DFT results

non-crystalline InGaZnO$_{4}$ carrying 6.9 OH per nm² of surface, surface O atom (bonded to H and In, and to Ga of the adsorbate; donating an H bond to O; 0.1 Å above the adsorbate-free surface's top heavy atom) beside reacted GaCl3 (split into Cl2Ga (on O) and Cl (on Zn)), θ = 0.86 nm⁻² | HSE06 ΔSCF on r²SCAN+rVV10 geometries (remark: its lab check passed, but had no case like this; one small patch, and a learned potential made the glass; the surface is metastable, as it has a lower form; other products may be lower) | O 1s binding energy (referenced to the vacuum level of the adsorbate-free surface, calibrated to one measured line) 537.41 eV | XPS chemical shift of O 1s from the substrate component 2.87 eV
In-Ga-Zn oxide (amorphous, 2:1:3 metal atomic ratio), Zn atom (bonded to 4 O; to 3 O without the defect; 2.99 Å from the defect) at an O vacancy holding one H (charge +1; as H on metal; the missing O was bonded to 2 In, 1 Ga and 1 Zn; nearest metals In at 2.1 Å, In at 2.3 Å, Ga at 2.3 Å, Zn at 3.0 Å and Zn at 3.4 Å) | LAK on r²SCAN geometries (remark: such values missed their lab check; a learned potential made the glass) | C_Q (e²qQ/h) of ⁶⁷Zn -28.9 MHz
e + TaF$_{3}$(NH$_{2}$) → NH$_{2}$ + TaF$_{3}$+ + 2e (dissociative ionization, gas phase) | B2GP-PLYP-D3(BJ)//ωB97X-D3(BJ) (remark: not checked against measurements) | thermochemical onset at 0 K 11.91 eV
bixbyite In$_{2}$O$_{3}$, oxygen self-interstitial next to the oxygen self-interstitial (O$_\text{i}$–O$_\text{i}$), charge +1, spin 1/2, about C1 symmetry, nucleus: In with 6 O at 2.13 to 2.24 Å, 4.89 Å from the atom with the most spin | DFT-HSE06 (remark: the isotropic part lacks core polarization) | smallest-magnitude principal value of the ¹¹⁵In hyperfine tensor -2.84 MHz | principal ¹¹⁵In hyperfine coupling constant of intermediate magnitude -4.29 MHz | ¹¹⁵In HFC tensor principal value of greatest magnitude -4.42 MHz
amorphous SiO2 with 4.1 OH per nm², reaction O-SiH(NMe2)2* + H2O → O-SiH(NMe2)(OH)* + HNMe2 (co-reactant's ligand exchange; following O-H* + SiH(NMe2)3 → O-SiH(NMe2)2* + HNMe2; the grafted Si is bonded to one O of the surface), 1.45 nm² cell | r²SCAN+rVV10 (remark: this method missed its lab check on barriers; a higher saddle may lie on the way; one patch of a glass that a learned potential made) | surface reaction barrier from the adsorbed reactant, E$_{act}$ 0.43 eV | transition-state energy relative to the separated reactants -0.12 eV | effective energy barrier including the desorption step (largest climb from any state to any later state) 0.43 eV
C–O bond scission of adsorbed CO to C* and O* on Rh(211) | harmonic transition-state theory on rev-vdW-DF2 (remark: this method missed its lab check on barriers) | log10(k$_{f}$/s⁻¹) at 200 °C -5.8 | log10(k$_{f}$/s⁻¹) at 300 °C -2.8 | log10(k$_{f}$/s⁻¹) at 400 °C -0.6 | common logarithm of the rate constant of the back reaction in s⁻¹ per site, at 300 °C and unit coverages 1.6 | common logarithm of the reaction probability per molecule striking the surface from the gas at 300 °C -0.3
pair of neutral Rh and La atoms in vacuum, lowest-energy electronic solution found, head-on encounter, energy as E$_{CM}$ | scalar-relativistic CCSD(T) (remark: not checked against measurements) | classical turning point at 100 eV 1.187 Å | classical turning point at 300 eV 0.969 Å
first transition state in the aqueous cleavage of the Si-Si bond of SiH2-Si on an edge of a ten-atom cage cut from silicon and capped with H, as on a (100) face (a cluster model of silicon) by OH⁻, 3 further explicit waters, etchant at 1 mol/L, associative path; at this point: Si-O forms | ωB97M-V/SMD//B3LYP-D4 | bond order (Wiberg) of the Si–Si linkage to the departing fragment 0.98 | net atomic charge of the silicon centre from intrinsic atomic orbitals 0.33 e | IAO-derived partial atomic charge on the Si being displaced 0.05 e | Wiberg bond index of the forming Si–O bond 0.16
an adlayer of cod on Al-terminated θ-CuAl2(001), 1.46 nm² cell, cod: 1,5-cyclooctadiene | RPBE//rev-vdW-DF2 (remark: not checked against measurements; the surface itself rearranges; a forced packing, past saturation) | average adsorption energy per adsorbate at a coverage of 4.1 nm⁻² (negative if bound) 1.54 eV | average adsorption energy per adsorbate at a coverage of 4.8 nm⁻² (negative if bound) 3.04 eV
La-doped polar orthorhombic ZrO$_{2}$ (Pca2₁) with La on 6.25% of cation sites, compensating vacancies on 1.56% of O sites, and the dopants filling adjacent cation planes normal to b in turn, fully relaxed Zr$_{30}$La$_{2}$O$_{63}$ supercell | HSE06 on r²SCAN+rVV10 geometries (remark: not checked against measurements) | calculated band-gap energy (counting any defect levels) 4.9 eV
pair of neutral Mn and Hf atoms in vacuum, different orbitals for different spins, lowest state found | scalar-relativistic r²SCAN | ⟨S**2⟩ at r = 0.7 Å 0.75 | ⟨S**2⟩ at r = 0.8 Å 0.75 | ⟨S**2⟩ at r = 0.9 Å 0.75 | ⟨S**2⟩ at r = 1 Å 0.75 | ⟨S**2⟩ at r = 1.1 Å 0.75 | ⟨S**2⟩ at r = 1.2 Å 0.75
clean (111) facet of Pt, tricarbonyl(2,3-dimethylbutadiene)ruthenium adsorbed, 1.07 nm² supercell | r²SCAN+rVV10 (remark: its electronic state is in doubt; the adsorbed molecule has a nearly broken bond) | shortest C–Pt distance between the molecule and the surface (C in the molecule, Pt in the surface) 1.94 Å | shortest Ru–Pt distance between the molecule and the surface (Ru in the molecule, Pt in the surface) 2.77 Å | maximum fractional increase in the molecule's Ru-C bond length upon adsorption 27 % | adsorbate net charge from Bader analysis 0.22 e
Cl substituting for Ni at the (111) twin boundary in MnP-type NiSi, 0.88 solute atoms per nm² | DFT-r2SCAN | closest Cl-Ni approach 2.29 Å | closest Cl-Si approach 2.31 Å | solute-induced expansion normal to the boundary (relative to the clean boundary) 0.11 Å
otherwise H-covered Si(001)-2×1 with unrebonded SB steps, reaction SiH3* + H* → SiH2* + H2(g) (elimination from an adsorbed fragment; the group's H leaves with the other site's H) at two neighbouring atoms of a step's edge (Si-SiH3 and Si-H), 4.73 nm² cell | HSE06-D3(BJ)//r²SCAN+rVV10 (remark: not checked against measurements) | E$_{rxn}$ to the isolated products, best site sampled 1.16 eV
CH$_{3}$CH(CH$_{3}$)CH$_{3}$* → CH$_{3}$C(CH$_{3}$)CH$_{3}$* + H* on the Al-terminated RuAl(100) surface | harmonic transition-state theory on RPBE//rev-vdW-DF2 (remark: the reactant is unbound in this method, so this means little) | log10(k$_{f}$/s⁻¹) at 200 °C -7.7 | log10(k$_{f}$/s⁻¹) at 300 °C -4.3 | log10(k$_{f}$/s⁻¹) at 400 °C -1.9
gas-phase dissociation ZnMe(OiPr) → Zn(OiPr) + CH3 | PBE0-D3(BJ)//ωB97X-D3(BJ) (remark: not checked against measurements) | dissociation energy at 0 K 3.11 eV